First-principles data

Q: What does transition-state theory on HSE06-D3(BJ)//r²SCAN+rVV10 give for HfCl4 adsorbed on a full inhibitor layer of butylphosphonic acid (bound by BuPO3H2 + OH* → PC4H10O3* + H2O; 0.7 per nm²) on methylated amorphous SiO₂ as a model for SiOCH, with 2.8 Si–CH₃ nm⁻² and 1.4 OH nm⁻² (1.45 nm² cell) (remark: not checked against measurements; one patch of a glass that a learned potential made; the slab may have a lower form; with estimated vibrations)?
A: The activation energy of non-dissociative desorption at 250 °C (Arrhenius) is 1.76 eV, the log10 of the molecular desorption rate constant in s⁻¹ at 150 °C is -3.5, the log10 of the molecular desorption rate constant in s⁻¹ at 250 °C is 0.5 and the log10 of the molecular desorption rate constant in s⁻¹ at 350 °C is 3.2.

Q: What does transition-state theory on optB88-vdW//r²SCAN+rVV10 give for bis(cyclopentadienyl)dimethylhafnium adsorbed on amorphous Si₃N₄ film surface with NH₂ and NH site densities of 4.3 and 4.3 nm⁻², respectively (1.16 nm² cell) (remark: not checked against measurements; one patch of a glass that a learned potential made; the slab has a lower form)?
A: The activation energy of non-dissociative desorption at 250 °C (Arrhenius) is 0.87 eV, the log10 of the molecular desorption rate constant in s⁻¹ at 150 °C is 7.3, the log10 of the molecular desorption rate constant in s⁻¹ at 250 °C is 9.3, the log10 of the molecular desorption rate constant in s⁻¹ at 350 °C is 10.6 and the log10 of the molecular desorption rate constant in s⁻¹ at 450 °C is 11.6.